r2SCAN gives an In atom (bonded to 6 O; 3.65 Å from the defect) at an O vacancy (charge +2; the missing O was bonded to 2 In and 2 Zn; nearest metals Zn at 1.6 Å, Zn at 1.9 Å, In at 2.5 Å, In at 2.6 Å and Ga at 3.0 Å) in a-InGaZnO4 (cooling rate 270 K/ps) (remark: not checked against measurements; a learned potential made the glass; includes a lasting rearrangement of the glass; without the cell's charged background, about 0.2 eV higher per unit of positive charge; with the core hole its sign may differ) an initial-state In 1s binding-energy shift (relative to its element's mean in the defect-free film) of -0.10 eV and an initial-state In 1s binding-energy shift (relative to the same atom without the defect) of -0.14 eV.
r2SCAN predicts that an In atom (neighbours O at 2.07, 2.09, 2.21 and 2.37 Å; H at 1.78 Å; nearest metal Zn at 3.15 Å; 1.78 Å from the defect) at an O vacancy holding two H (charge 0; as two H on metals; the missing O was bonded to 3 In and 1 Zn; nearest metals In at 2.1 Å, In at 2.2 Å, Zn at 2.3 Å, In at 3.1 Å and In at 3.2 Å) in amorphous In-Ga-Zn oxide (In:Ga:Zn = 10:1:1) (remark: not checked against measurements; a learned potential made the glass; with the core hole its sign may differ) has an initial-state In 1s binding-energy shift (relative to its element's mean in the defect-free film) of 0.01 eV and an initial-state In 1s binding-energy shift (relative to the same atom without the defect) of -0.04 eV.
r2SCAN gives an In atom (bonded to 5 O; 2.74 Å from the defect) at an O vacancy holding two H (charge +2; as one H on metal and a hydroxyl; the missing O was bonded to 2 In and 2 Zn; nearest metals In at 2.0 Å, Zn at 2.1 Å, In at 2.7 Å, Zn at 3.3 Å and Zn at 3.4 Å) in a-InZnO (In:Zn = 2:1) (remark: not checked against measurements; a learned potential made the glass; without the cell's charged background, about 0.2 eV higher per unit of positive charge; with the core hole its sign may differ) an initial-state In 1s binding-energy shift (relative to its element's mean in the defect-free film) of 0.18 eV and an initial-state In 1s binding-energy shift (relative to the same atom without the defect) of 0.31 eV.
r2SCAN gives an In atom (bonded to 5 O; 3.16 Å from the defect) at interstitial H (charge -1; as a hydroxyl; nearest metals Ga at 2.5 Å, Zn at 2.7 Å, In at 2.7 Å, Zn at 3.1 Å and In at 3.2 Å) in In-Ga-Zn oxide (amorphous, 4:1:1 metal atomic ratio) (remark: not checked against measurements; a learned potential made the glass; it may ionize in a larger cell; metals trap two of the electrons, and in HSE06 such forms are almost never as stable as charge +1; without the cell's charged background, about 0.2 eV higher per unit of positive charge; with the core hole its sign may differ) an initial-state In 1s binding-energy shift (relative to its element's mean in the defect-free film) of -0.11 eV and an initial-state In 1s binding-energy shift (relative to the same atom without the defect) of 0.07 eV.